Simulation summary

PBE+D3 gives a sheet of Cu3SnO4 (remark: doubtful: it includes the strain energy of another functional's geometry) an enthalpy of mixing from the two-dimensional end members SnO and CuO of the same structure type of -4.386 meV atom⁻¹.